Computed values

Within r²SCAN+SOC, PoCl3F [C2/m, monoclinic] is found to have a VB spin splitting of 0.00 meV, a linear spin-splitting coefficient for holes of 0.00 eV Å, a spin splitting of the conduction band of 0.00 meV and a spin-splitting strength α in the conduction band of 0.00 eV Å.